DFT results

According to r2SCAN+rVV10, a cubic LiBr (100)/cubic GaAs (110) junction has a work of separation per unit area of 0.329 J/m2, a closest atomic contact across the interface of 2.67 Å and an interface dipole Δ of -0.737 eV.